Simulation summary

- Rh(hfac)(CO)₂* → Rh(CO)₂* + hfac* on the Rh(211) surface, hfac: hexafluoroacetylacetonate: RPBE//rev-vdW-DF2 (remark: this method puts whole depositions too far uphill) ΔE of reaction with adsorbates at infinite separation -0.11 eV
- CH₂C(CH₂)CO* dissociation into CH₂CCH₂* and CO* on Ru(101̄1): RPBE//rev-vdW-DF2 (remark: not checked against measurements) ΔE of reaction with adsorbates at infinite separation -0.79 eV
- a-SiO₂ with an OH site density of 4.1 sites/nm², reaction O-H* + Hf(NMe2)4 → O-Hf(NMe2)3* + HNMe2 (Hf(NMe2)4 = tetrakis(dimethylamido)hafnium) at a full inhibitor layer of acetic acid (bound by AcOH + OH* → C2H3O2* + H2O; 3.4 per nm²), less one molecule per cell,, 1.45 nm² of surface per supercell: r2SCAN+rVV10 (remark: not checked against measurements; one patch of a glass that a learned potential made; the slab has a lower form) final-state energy with products adsorbed, relative to reactants at infinite separation -2.41 eV, reaction energy from the separated reactants to the separated products -1.39 eV
- SiClCH₃* dissociation into CH₃* and SiCl* on Mo(110): optB88-vdW//rev-vdW-DF2 (remark: not checked against measurements) ΔE of reaction with adsorbates at infinite separation -0.76 eV